Q: What does PET-MAD-S 1.6+D3(BJ) (machine-learned potential) give for a neutral As vacancy in In2AsSb (space group P-4m2) (32-atom cell, from the pure elements)?
A: The E_f is 2.61 eV.

Q: What does MACE-MPA-0 (machine-learned potential) give for a neutral C-on-Si antisite defect (site 5 of 6) in Si6Ge3CSn2 (space group P1) (36-site supercell, all Δμ = 0 relative to the elemental phases)?
A: The E_f is 2.13 eV.

Task: estimate the PET-OMat-S+D3(BJ) (machine-learned potential) result for a neutral vacancy on the Cu sublattice (site 2 of 2) in ScCu2AlO4 (scandium copper aluminum oxide) (space group P2/m) (32-site supercell, all Δμ = 0 relative to the elemental phases).
Answer: E_f 0.79 eV

Task: estimate the LAK result for a neutral Te self-interstitial in ReSTe (space group I-4m2) (24-site supercell, all Δμ = 0 relative to the elemental phases) (remark: doubtful: it includes the strain energy of another functional's geometry).
Answer: E_f 6.63 eV

Q: What does r²SCAN give for a neutral vacancy on the Nb sublattice in K2TaNbO6 (potassium tantalum niobium oxide) (space group Fm-3m) (40-site supercell, all Δμ = 0 relative to the elemental phases)?
A: The E_f is 18.76 eV.

Task: estimate the WC result for a neutral vacancy on the Sn sublattice in PdInSn intermetallic (space group P3m1) (27-site supercell, all Δμ = 0 relative to the elemental phases) (remark: doubtful: it includes the strain energy of another functional's geometry).
Answer: E_f 0.70 eV

Task: estimate the rev-vdW-DF2 result for a neutral vacancy on the Te sublattice in Ge4SSe2Te (space group Pm) (32-site supercell, all Δμ = 0 relative to the elemental phases).
Answer: E_f 1.60 eV

Task: estimate the DFT-LDA result for a neutral Al-on-As antisite defect (3-fold site) in AlB3P2As2 (space group R3m) (32-site supercell, all Δμ = 0 relative to the elemental phases).
Answer: E_f 2.20 eV